First-principles data

Crystal  System  Method  Remark  Shortest Nb-Nb internuclear distance in the cluster [angstrom]  Nearest-neighbour distance to surface N [angstrom]  net Bader charge of the cluster [e]  μ_spin(cluster), Hirshfeld [μ_B]  Metal–support adhesion energy of the whole cluster, with the free cluster held in its adsorbed shape (positive if bound) [eV]
a 5-atom Nb cluster on bare GaN(10-10)  lowest heaped or upright form  r²SCAN+rVV10  the program warned about an electronic state  2.33  1.91  2.92  0.9  13.59
a 3-atom Nb cluster on bare tetragonal W2N(001), of the β-Mo2N type  lowest flat-lying form  PBEsol  the surface is metastable, as it has a lower form  2.67  2.01  1.05  0.0  14.49